DFT results

Compound  Symmetry  Case  Theory  Surface energy γ [J/m2]
fluorite-type radium fluoride  -  (2 1 1) facet  r2SCAN+rVV10  0.6
AlK2NaO3  C2/m  (1 0 0) facet  r2SCAN  0.6